## triclinic LiMnO5P in P-1, No. 2
r2SCAN+U results
average QTAIM atomic volume of Li: 3.2 Å3
average QTAIM atomic volume of Mn: 6.5 Å3
average QTAIM atomic volume of P: 2.7 Å3
average QTAIM atomic volume of O: 13.4 Å3

## tetragonal CGe2Mn2Sc2 in I4/mmm, No. 139
r2SCAN results
average QTAIM atomic volume of Sc: 11.5 Å3
average QTAIM atomic volume of Mn: 10.8 Å3
average QTAIM atomic volume of Ge: 26.8 Å3
average QTAIM atomic volume of C: 11.4 Å3

## tetragonal scandium vanadium gallium nitride (Sc2VGaN) in P4/mmm, No. 123
r2SCAN results
average QTAIM atomic volume of Sc: 10.9 Å3
average QTAIM atomic volume of V: 13.9 Å3
average QTAIM atomic volume of Ga: 28.6 Å3
average QTAIM atomic volume of N: 12.6 Å3

## orthorhombic zirconium niobium ruthenium boride (Zr3Nb3Ru10B4) in Amm2, No. 38
r2SCAN results
average QTAIM atomic volume of Zr: 12.4 Å3
average QTAIM atomic volume of Nb: 12.7 Å3
average QTAIM atomic volume of Ru: 16.7 Å3
average QTAIM atomic volume of B: 7.8 Å3

## Cs2MnSnS4 in Fddd
r2SCAN+rVV10 results
average QTAIM atomic volume of Cs: 39.3 Å3
average QTAIM atomic volume of Mn: 14.2 Å3
average QTAIM atomic volume of Sn: 17.7 Å3
average QTAIM atomic volume of S: 36.5 Å3

## BiIn2S4 in Imma
r2SCAN+rVV10 results
average QTAIM atomic volume of Bi: 22.0 Å3
average QTAIM atomic volume of In: 19.8 Å3
average QTAIM atomic volume of S: 29.4 Å3

## TlBa5I5 in C2/m
r2SCAN+rVV10 results
average QTAIM atomic volume of Tl: 65.2 Å3
average QTAIM atomic volume of Ba: 31.9 Å3
average QTAIM atomic volume of I: 57.5 Å3

## PtAuGa in Imm2
r2SCAN results
average QTAIM atomic volume of Pt: 19.3 Å3
average QTAIM atomic volume of Au: 20.6 Å3
average QTAIM atomic volume of Ga: 11.9 Å3

## cubic Hf-Rh-Ga compound Hf6Rh7Ga16 in Fm-3m, No. 225
r2SCAN results
average QTAIM atomic volume of Hf: 15.2 Å3
average QTAIM atomic volume of Rh: 19.1 Å3
average QTAIM atomic volume of Ga: 14.7 Å3

## cubic La-Al compound La7Al in Fm-3m, No. 225
r2SCAN results
average QTAIM atomic volume of La: 32.4 Å3
average QTAIM atomic volume of Al: 38.2 Å3

## Pu(TeO3)2 in P21/c
r2SCAN+U results
average QTAIM atomic volume of Pu: 15.8 Å3
average QTAIM atomic volume of Te: 18.3 Å3
average QTAIM atomic volume of O: 14.2 Å3

## tetragonal strontium platinum copper phosphide (Sr2Pt4CuP3) in P-4m2, No. 115
r2SCAN results
average QTAIM atomic volume of Sr: 16.6 Å3
average QTAIM atomic volume of Pt: 21.2 Å3
average QTAIM atomic volume of Cu: 12.7 Å3
average QTAIM atomic volume of P: 16.3 Å3